According to HSE06 multiphonon capture (equal parabolas, linear coupling) plus radiative capture, the C point defect in the GaN host has a log₁₀ Cp of -6.47 cm³/s.
At the HSE06 multiphonon capture (equal parabolas, linear coupling) plus radiative capture level, the Ba point defect in the Al4Ga26In6N36 host shows a log₁₀ Cp of -8.58 cm³/s.
At the HSE06 multiphonon capture (equal parabolas, linear coupling) plus radiative capture level, barium complexed with sulfur in Al15Ga21N36 shows a log₁₀ Cp of -11.1 cm³/s.
At the HSE06 multiphonon capture (equal parabolas, linear coupling) plus radiative capture level, Mg in Al8Ga28N36 shows a log₁₀ Cp of -4.20 cm³/s.
At the HSE06 multiphonon capture (equal parabolas, linear coupling) plus radiative capture level, the C point defect in the Ga30In6N36 host shows a log₁₀ Cp of -8.54 cm³/s.
At the HSE06 multiphonon capture (equal parabolas, linear coupling) plus radiative capture level, Mg in Al16Ga20N36 shows a log₁₀ Cp of -4.40 cm³/s.
According to VASP (PBE+U), Zn in Al14Ga22N36 has a log₁₀ Cp of -5.12 cm³/s, a PL emission energy of 2.99 eV and a rate coefficient for radiative electron capture of 0.553 10⁻¹³ cm³/s.